Within r2SCAN+rVV10, the (1 1 0) surface plane of AlCdAgTe₃ (Cc) is found to have a surface formation energy of 0.43 J/m². ilmenite-type TiCoO₃ was studied in r2SCAN, where its ΔEf equals -2.47 eV atom⁻¹. Experiment gives it a formation enthalpy of -1207 kJ/mol (298 K). Within r2SCAN, AuSb (Fm-3m) is found to have a compression modulus of 94 GPa. Within r2SCAN, the (10-14) surface plane of Mn₂Ti₃SnP₆O₂₄ (R3) is found to have a surface formation energy of 0.98 J/m². Ba₂TeF₂ (I4/mmm) was studied in r2SCAN, where its ΔEf equals -3.37 eV atom⁻¹. Within HSE06, Al₃Sr₃N₅ (P-1) is found to have a computed energy band gap of 3.35 eV. Within r2SCAN, Ni₅ThGe₂ (Immm) (NSP calculation) is found to have a ρ of 9.70 g/cm3, a cohesive energy of 5.03 eV atom⁻¹ and a D(EF) of 0.892 per eV per atom. Within HSE06, CuRbO₂ (Cmcm) is found to have a computed direct band gap of 3.42 eV. The (2 1 1) surface plane of Ni₄MgAs₂ (P4₂/mnm) (NSP calculation) was studied in r2SCAN, where its surface formation energy equals 1.20 J/m². Within r2SCAN, the (111) surface of Ba2ZnMoO6 (Fm-3m) is found to have a surface formation energy of 0.94 J/m². Hf₃Se₄ (P6₃/m) was studied in r2SCAN, where its ΔEf equals -1.38 eV atom⁻¹. Ag2CdSiTe4 (I-42m) was studied in r2SCAN, where its compression modulus equals 45 GPa.